Calculated properties

Q: What does RPBE//rev-vdW-DF2 give for CH2CHCCHCHCHC on Rh(111) (remark: the same calculation in rev-vdW-DF2 missed its lab check)?
A: The formation energy (against CH4(g) and H2(g)) is 8.51 eV.

Q: What does DD-PBE0 give for N occupying the oxygen site in a-InGaZnO4 (site: O, original coordination: 3 In (2.05, 2.06, 2.12 Å), Fermi level: CBM, reference states: ½N2 and ½O2) (remark: a learned potential made the glass; not checked against measurements, and a related check on crystals missed; one site in one model; includes a lasting rearrangement of the glass)?
A: The formation energy (charge +1) is 6.23 eV.